Calculated properties

PtZrSe3Te (space group P3m1); r²SCAN+rVV10; formation energy: -0.86 eV per atom
ZnYScAl (space group F-43m); r2SCAN meta-GGA; formation energy: -0.44 eV per atom
SrRu2GeP (space group I4mm); DFT-LDA; formation energy: -0.76 eV per atom
Mg3Hg2SSe4 (space group R3m); PET-OMAD-S (machine-learned potential); formation energy: -0.83 eV per atom